## otherwise H-covered 3C-SiC(001)-2×1, reaction SiH3CH3(g) → SiH2CH3* + H* (dissociative adsorption) at the two atoms of one dimer (bare Si and bare Si), 1.52 nm² simulation cell
r2SCAN+rVV10 results
length of the newly formed Si-Si bond in the product: 2.38 Å
d_H-Si (new bond, final state): 1.49 Å